{"formula": "SrMg2O3", "sg": "Immm", "case": "(100) surface, 10.0 Å film", "xc": "HISS+SOC", "electron affinity (EA) [eV]": 1.65}